Relaxed structures from a DFT study of Fe on B's site at the B core of the 90° Shockley partial in BAs (F-43m)

They can include metastable forms and reference structures, such as a clean host or a free molecule. Learned potentials proposed many of the starting structures, and made any amorphous part.

The defect in the dipole's cell (As288B287Fe, charge -1, net moment 4 μB), relaxed in r2SCAN:
576
Lattice="16.5858 -16.6472 0.0114 18.557 16.6472 -0.0169 0 0 13.5337" pbc="T T T"
As 17.336 -14.205 0.014
B 19.247 -13.494 0.015
As 13.285 -11.447 0.013
As 19.157 -11.423 0.012
B 15.237 -10.739 0.015
B 21.074 -10.708 0.008
As 9.28 -8.688 0.011
As 15.202 -8.656 0.013
As 21.042 -8.652 0.008
B 17.16 -7.965 0.013
As 17.179 -5.888 0.016
As 22.984 -5.917 0.007
B 24.926 -5.265 0.02
B 7.262 -5.177 0.004
B 13.259 -5.173 0.01
B 19.141 -5.2 0.014
As 24.958 -3.22 0.021
As 7.199 -3.083 0.001
As 13.337 -3.084 0.014
As 19.224 -3.126 0.017
B 3.223 -2.431 0.011
B 15.351 -2.412 0.016
B 21.192 -2.443 0.009
As 3.022 -0.337 0.037
As 15.562 -0.337 0.03
B 1.014 0.357 0.015
B 17.551 0.351 0.015
As 17.792 2.424 0.019
As 29.995 2.364 0.011
As 6.508 2.51 0.013
B 25.819 2.996 0.008
B 19.782 3.115 0.015
B 31.935 3.122 0.005
B 14.014 3.186 0.03
As 25.845 5.117 0
As 14.084 5.237 0.021
As 19.889 5.191 0.011
B 27.838 5.834 -0.003
B 16.026 5.91 0.014
B 21.874 5.871 0.009
B 10.258 5.966 0.005
As 10.255 7.996 0.002
As 16.055 7.971 0.009
As 21.905 7.958 0.004
B 12.197 8.647 0.013
B 23.877 8.648 0.003
B 17.996 8.664 0.004
As 12.184 10.684 0.018
As 17.977 10.735 -0.001
As 23.861 10.747 -0.003
B 14.104 11.388 -0.006
B 19.916 11.433 -0.003
As 19.841 13.51 -0.007
B 15.941 14.185 -0.01
B 26.892 -2.593 0.062
B 6.793 0.424 0.058
As 12.084 2.566 0.066
As 27.103 -0.588 0.242
B 11.613 0.587 0.354
B 9.995 0.598 1.142
As 10.322 -3.023 1.615
As 29.442 -0.525 1.602
As 9.339 2.57 1.589
As 14.411 -14.217 1.705
B 16.336 -13.501 1.706
As 16.238 -11.428 1.704
As 22.041 -11.386 1.697
B 12.255 -10.787 1.703
B 18.174 -10.729 1.703
As 12.235 -8.676 1.697
As 18.138 -8.657 1.703
As 23.93 -8.631 1.692
B 8.29 -7.972 1.704
B 14.21 -7.969 1.706
B 20.079 -7.961 1.702
B 25.874 -7.99 1.705
As 25.872 -5.963 1.707
As 14.228 -5.874 1.708
As 20.096 -5.895 1.704
As 8.293 -5.847 1.693
B 27.805 -5.314 1.732
B 16.21 -5.193 1.709
B 22.044 -5.214 1.701
B 10.284 -5.137 1.657
As 4.244 -3.105 1.708
As 16.293 -3.113 1.716
As 22.114 -3.147 1.703
B 29.697 -2.553 1.693
B 24.067 -2.488 1.71
B 6.199 -2.362 1.718
B 12.395 -2.354 1.696
B 18.282 -2.426 1.71
As 18.469 -0.351 1.711
As 24.219 -0.403 1.692
B 20.463 0.337 1.696
B 33.244 0.345 1.68
B 3.969 0.382 1.749
B 14.704 0.367 1.743
As 26.738 2.298 1.738
As 14.911 2.444 1.72
As 20.738 2.406 1.702
As 3.644 2.459 1.7
B 28.872 2.968 1.696
B 16.869 3.129 1.714
B 22.777 3.071 1.7
B 5.519 3.206 1.689
B 11.192 3.327 1.717
As 28.828 5.107 1.69
As 16.969 5.201 1.706
As 22.856 5.16 1.698
As 11.213 5.328 1.712
B 24.859 5.823 1.705
B 13.15 5.948 1.709
B 18.93 5.893 1.702
B 7.359 5.991 1.668
As 24.877 7.945 1.694
As 13.163 7.983 1.706
As 18.966 7.968 1.697
B 15.093 8.666 1.699
B 20.926 8.662 1.694
As 15.072 10.721 1.694
As 20.91 10.745 1.69
B 16.995 11.425 1.69
B 22.865 11.454 1.688
As 16.919 13.492 1.682
B 18.833 14.202 1.681
As 18.63 16.294 1.68
As 27.803 -3.291 1.754
As 6.028 -0.26 1.84
As 12.747 -0.283 1.796
B 26.196 0.274 1.825
As 9.886 -0.232 3.103
B 9.414 -2.297 3.302
B 30.303 0.299 3.329
B 8.349 3.3 3.282
As 8.332 5.319 3.333
As 17.332 -14.203 3.397
B 19.24 -13.487 3.398
As 13.283 -11.452 3.393
As 19.151 -11.421 3.395
B 15.236 -10.742 3.394
B 21.069 -10.712 3.393
As 9.279 -8.693 3.393
As 15.203 -8.66 3.395
As 21.038 -8.656 3.394
B 11.25 -7.962 3.386
B 17.16 -7.967 3.395
B 22.967 -7.967 3.388
As 17.18 -5.89 3.398
As 22.973 -5.927 3.394
As 11.26 -5.844 3.374
B 24.914 -5.296 3.393
B 13.253 -5.163 3.404
B 19.141 -5.2 3.397
B 7.309 -5.114 3.39
As 24.935 -3.271 3.397
As 30.636 -3.197 3.397
As 13.315 -3.068 3.419
As 19.225 -3.127 3.399
As 7.299 -2.973 3.382
B 26.848 -2.599 3.449
B 3.193 -2.433 3.387
B 15.343 -2.408 3.415
B 21.19 -2.443 3.397
As 21.363 -0.368 3.394
As 32.304 -0.375 3.355
As 2.967 -0.34 3.391
B 23.328 0.287 3.392
B 0.993 0.357 3.381
B 17.557 0.352 3.426
As 17.8 2.425 3.405
As 23.716 2.35 3.417
As 29.977 2.37 3.372
As 12.042 2.491 3.398
As 6.472 2.568 3.39
B 25.814 2.992 3.449
B 13.987 3.15 3.407
B 19.789 3.115 3.396
B 31.929 3.116 3.373
As 25.843 5.113 3.418
As 14.07 5.215 3.399
As 19.894 5.194 3.392
B 27.839 5.828 3.388
B 16.017 5.897 3.396
B 21.88 5.876 3.388
B 10.253 5.984 3.391
As 10.253 8.007 3.395
As 16.049 7.961 3.39
As 21.914 7.968 3.383
B 12.197 8.649 3.4
B 17.991 8.658 3.388
B 23.891 8.667 3.382
As 12.188 10.681 3.407
As 17.97 10.729 3.382
As 23.886 10.78 3.376
B 14.102 11.395 3.391
B 19.907 11.427 3.379
As 19.825 13.502 3.372
B 15.939 14.187 3.373
As 15.56 -0.334 3.457
B 11.823 0.403 3.479
As 26.627 -0.592 3.632
B 6.932 0.572 3.66
B 8.565 0.564 4.407
As 9.191 2.528 4.947
As 10.295 -3.013 5.049
As 24.277 -0.529 5.013
B 7.368 5.965 5.045
As 14.395 -14.221 5.087
B 16.325 -13.505 5.088
As 16.231 -11.432 5.088
As 22.036 -11.382 5.09
B 12.28 -10.756 5.085
B 18.167 -10.731 5.087
As 12.252 -8.662 5.079
As 18.132 -8.661 5.089
As 23.936 -8.643 5.075
B 8.288 -7.977 5.084
B 14.219 -7.962 5.087
B 20.072 -7.966 5.086
B 25.873 -7.977 5.092
As 8.289 -5.854 5.078
As 14.237 -5.875 5.09
As 20.087 -5.905 5.089
As 25.871 -5.947 5.096
B 27.809 -5.298 5.108
B 16.217 -5.193 5.092
B 22.031 -5.232 5.088
B 10.274 -5.133 5.068
As 27.797 -3.268 5.123
As 22.094 -3.178 5.089
As 4.217 -3.127 5.07
As 16.304 -3.117 5.098
B 24.032 -2.548 5.082
B 29.663 -2.499 5.081
B 6.151 -2.372 5.062
B 18.291 -2.426 5.094
B 12.343 -2.348 5.131
As 18.488 -0.351 5.106
As 29.499 -0.406 5.056
As 5.789 -0.285 5.12
B 20.464 0.342 5.089
B 33.231 0.343 5.055
B 3.837 0.374 5.093
As 26.983 2.329 5.125
As 14.893 2.443 5.106
As 20.729 2.413 5.091
As 3.633 2.464 5.077
B 16.863 3.124 5.095
B 22.748 3.09 5.087
B 28.954 3.073 5.085
B 5.516 3.221 5.081
B 11.131 3.187 5.076
As 11.178 5.246 5.074
As 16.965 5.199 5.089
As 22.847 5.172 5.083
As 28.878 5.161 5.076
B 24.846 5.846 5.088
B 13.124 5.907 5.087
B 18.929 5.887 5.084
As 13.148 7.956 5.087
As 18.963 7.963 5.079
As 24.871 7.953 5.077
B 15.085 8.646 5.081
B 20.922 8.653 5.076
As 15.07 10.702 5.076
As 20.902 10.735 5.069
B 16.99 11.419 5.073
B 22.853 11.438 5.065
As 16.917 13.491 5.066
B 18.831 14.2 5.064
As 18.623 16.292 5.052
B 27.531 0.289 5.209
B 14.593 0.372 5.161
As 12.531 -0.26 5.258
As 8.652 -0.272 6.38
As 7.18 -3.093 6.748
B 9.122 -2.334 6.659
B 23.404 0.292 6.731
B 8.344 3.259 6.676
As 8.323 5.286 6.729
As 17.326 -14.205 6.78
B 19.236 -13.491 6.777
As 13.285 -11.448 6.781
As 19.15 -11.42 6.778
B 15.237 -10.739 6.783
B 21.066 -10.699 6.775
As 9.28 -8.691 6.778
As 15.202 -8.657 6.782
As 21.039 -8.647 6.778
B 11.253 -7.97 6.768
B 17.16 -7.965 6.782
B 22.976 -7.969 6.772
As 11.269 -5.861 6.753
As 17.179 -5.888 6.786
As 22.985 -5.92 6.779
B 24.926 -5.265 6.79
B 7.251 -5.183 6.765
B 13.26 -5.176 6.782
B 19.141 -5.2 6.783
As 24.958 -3.221 6.789
As 30.636 -3.209 6.763
As 13.338 -3.087 6.79
As 19.225 -3.126 6.787
B 26.892 -2.593 6.83
B 3.199 -2.437 6.771
B 15.352 -2.414 6.79
B 21.193 -2.443 6.779
As 21.397 -0.37 6.763
As 32.345 -0.373 6.757
As 2.945 -0.346 6.784
As 15.569 -0.339 6.812
B 30.394 0.291 6.75
B 0.972 0.353 6.777
B 6.717 0.401 6.787
B 17.555 0.35 6.792
As 17.792 2.423 6.789
As 23.732 2.356 6.754
As 29.994 2.363 6.779
As 6.487 2.493 6.755
As 12.073 2.559 6.799
B 25.819 2.995 6.776
B 19.782 3.114 6.783
B 31.935 3.121 6.773
B 14.006 3.184 6.786
As 25.845 5.115 6.767
As 14.079 5.233 6.782
As 19.888 5.189 6.778
B 27.838 5.832 6.765
B 16.021 5.907 6.779
B 21.872 5.869 6.776
B 10.249 5.954 6.761
As 10.251 7.985 6.765
As 16.051 7.967 6.774
As 21.903 7.954 6.77
B 12.192 8.642 6.778
B 23.873 8.644 6.768
B 17.992 8.66 6.77
As 12.182 10.68 6.784
As 17.971 10.73 6.765
As 23.853 10.739 6.759
B 14.102 11.385 6.761
B 19.908 11.427 6.762
As 19.827 13.501 6.757
B 15.94 14.183 6.757
As 27.104 -0.588 7.009
B 11.621 0.571 7.034
B 9.968 0.556 7.673
As 9.342 2.53 8.296
B 10.272 -5.132 8.416
As 10.289 -3.009 8.358
As 29.444 -0.526 8.371
B 5.512 3.205 8.427
B 7.369 5.949 8.429
As 14.409 -14.218 8.474
B 16.334 -13.502 8.474
As 16.237 -11.43 8.473
As 22.037 -11.393 8.455
B 12.255 -10.788 8.472
B 18.172 -10.73 8.471
As 12.235 -8.676 8.466
As 18.137 -8.658 8.472
As 23.937 -8.658 8.46
B 8.288 -7.975 8.468
B 14.209 -7.97 8.475
B 20.079 -7.961 8.472
B 25.875 -8.001 8.47
As 25.872 -5.971 8.474
As 8.285 -5.851 8.453
As 14.227 -5.875 8.479
As 20.096 -5.895 8.474
B 27.804 -5.318 8.499
B 16.21 -5.193 8.479
B 22.045 -5.215 8.47
As 27.803 -3.293 8.522
As 4.22 -3.13 8.466
As 16.292 -3.113 8.487
As 22.115 -3.147 8.472
B 29.697 -2.555 8.46
B 24.067 -2.488 8.477
B 6.166 -2.399 8.46
B 18.281 -2.426 8.48
B 12.371 -2.348 8.461
As 18.469 -0.351 8.485
As 24.22 -0.403 8.459
As 5.882 -0.319 8.478
As 12.695 -0.273 8.549
B 20.463 0.337 8.466
B 33.239 0.343 8.455
B 3.883 0.366 8.467
B 14.674 0.37 8.513
As 26.739 2.298 8.506
As 14.895 2.444 8.483
As 20.737 2.406 8.471
As 3.633 2.453 8.454
B 28.873 2.967 8.464
B 16.859 3.127 8.48
B 22.776 3.07 8.468
B 11.182 3.31 8.46
As 28.828 5.106 8.458
As 16.963 5.199 8.471
As 22.855 5.159 8.465
As 11.206 5.313 8.466
B 24.858 5.821 8.472
B 13.143 5.941 8.471
B 18.926 5.889 8.468
As 24.875 7.942 8.46
As 13.159 7.977 8.471
As 18.961 7.964 8.463
B 15.09 8.662 8.465
B 20.92 8.654 8.46
As 15.07 10.717 8.461
As 20.9 10.735 8.455
B 16.992 11.422 8.457
B 22.852 11.437 8.451
As 16.916 13.489 8.451
B 18.829 14.199 8.45
As 18.621 16.291 8.455
B 26.197 0.273 8.593
As 9.763 -0.222 9.653
As 11.252 -5.835 10.136
B 7.298 -5.127 10.149
As 7.28 -2.994 10.131
B 9.359 -2.304 10.056
As 32.306 -0.376 10.129
B 30.304 0.298 10.099
B 6.68 0.501 10.131
As 29.978 2.369 10.14
As 6.46 2.531 10.119
B 31.929 3.115 10.142
B 8.382 3.195 10.052
As 8.34 5.263 10.107
B 23.887 8.661 10.148
As 17.969 10.728 10.149
As 23.879 10.771 10.14
B 19.907 11.424 10.146
As 19.826 13.5 10.142
B 15.94 14.185 10.143
As 17.334 -14.205 10.166
B 19.245 -13.492 10.162
As 13.283 -11.453 10.161
As 19.154 -11.425 10.162
B 15.236 -10.743 10.163
B 21.074 -10.721 10.158
As 9.277 -8.691 10.159
As 15.203 -8.661 10.163
As 21.041 -8.662 10.16
B 11.246 -7.957 10.152
B 17.16 -7.968 10.163
B 22.972 -7.978 10.151
As 17.18 -5.891 10.166
As 22.976 -5.934 10.159
B 24.915 -5.3 10.159
B 13.246 -5.157 10.169
B 19.141 -5.2 10.165
As 24.936 -3.274 10.164
As 30.636 -3.199 10.165
As 13.3 -3.059 10.183
As 19.226 -3.128 10.167
B 26.848 -2.601 10.216
B 3.198 -2.441 10.157
B 15.331 -2.405 10.181
B 21.19 -2.443 10.164
As 21.365 -0.368 10.161
As 2.973 -0.347 10.16
As 15.534 -0.331 10.223
B 23.329 0.287 10.159
B 0.997 0.354 10.157
B 11.717 0.427 10.22
B 17.543 0.353 10.193
As 17.792 2.425 10.171
As 23.716 2.35 10.184
As 12.018 2.499 10.157
B 25.814 2.993 10.216
B 13.973 3.149 10.172
B 19.784 3.115 10.163
As 25.843 5.113 10.185
As 14.064 5.215 10.164
As 19.891 5.192 10.158
B 27.838 5.829 10.155
B 16.013 5.895 10.162
B 21.877 5.874 10.155
B 10.254 5.96 10.156
As 10.25 7.991 10.16
As 16.046 7.96 10.156
As 21.911 7.964 10.15
B 12.195 8.64 10.166
B 17.989 8.656 10.155
As 12.185 10.675 10.173
B 14.101 11.391 10.159
As 26.627 -0.593 10.399
Fe 8.333 0.528 11.264
As 12.25 -8.659 11.844
As 23.94 -8.65 11.837
As 8.286 -5.85 11.843
B 10.266 -5.123 11.831
As 4.228 -3.129 11.841
As 10.28 -2.994 11.81
B 24.032 -2.548 11.847
B 29.663 -2.5 11.848
B 6.179 -2.399 11.832
As 24.278 -0.53 11.778
As 29.498 -0.406 11.823
B 33.241 0.343 11.828
As 3.646 2.464 11.843
As 9.249 2.603 11.825
B 5.537 3.197 11.846
As 28.877 5.162 11.843
B 7.379 5.951 11.812
As 18.964 7.964 11.846
As 24.87 7.954 11.844
B 15.089 8.649 11.848
B 20.924 8.654 11.843
As 15.072 10.704 11.843
As 20.905 10.736 11.837
B 16.993 11.421 11.841
B 22.859 11.436 11.833
As 16.922 13.493 11.835
B 18.838 14.2 11.835
As 18.64 16.293 11.83
As 14.398 -14.222 11.855
B 16.329 -13.507 11.857
As 16.234 -11.433 11.856
As 22.048 -11.396 11.853
B 12.279 -10.754 11.852
B 18.17 -10.735 11.854
As 18.134 -8.663 11.855
B 8.286 -7.975 11.851
B 14.218 -7.96 11.852
B 20.074 -7.969 11.852
B 25.875 -7.982 11.858
As 14.234 -5.872 11.853
As 20.089 -5.907 11.855
As 25.872 -5.95 11.861
B 27.809 -5.3 11.874
B 16.215 -5.192 11.856
B 22.031 -5.232 11.85
As 27.797 -3.269 11.889
As 22.094 -3.179 11.853
As 16.301 -3.115 11.861
B 18.288 -2.425 11.858
B 12.323 -2.338 11.894
As 18.485 -0.35 11.868
As 5.88 -0.317 11.884
B 20.462 0.342 11.853
B 3.882 0.385 11.85
B 14.551 0.378 11.922
As 26.983 2.329 11.892
As 14.88 2.444 11.872
As 20.727 2.413 11.857
B 16.855 3.124 11.861
B 22.748 3.09 11.853
B 28.954 3.074 11.852
B 11.171 3.211 11.868
As 16.962 5.199 11.855
As 22.846 5.172 11.85
As 11.192 5.265 11.852
B 24.846 5.846 11.855
B 13.135 5.915 11.858
B 18.928 5.888 11.851
As 13.152 7.962 11.856
As 12.451 -0.246 12.021
B 27.531 0.289 11.976
As 8.755 -0.282 13.418
B 11.252 -7.967 13.533
B 22.976 -7.964 13.532
As 11.268 -5.856 13.517
As 30.637 -3.207 13.53
B 9.163 -2.358 13.472
As 21.397 -0.37 13.527
As 32.345 -0.373 13.523
B 23.404 0.292 13.496
B 30.394 0.292 13.516
As 23.732 2.356 13.52
B 8.357 3.308 13.501
As 8.326 5.324 13.519
